MgCr6P4 [P-6m2] was studied in HSE06, where its calculated band gap equals 0.0 eV.
Within HSE06, Ba2Au2BiSb [#187] is found to have a calculated band gap of 0.0 eV.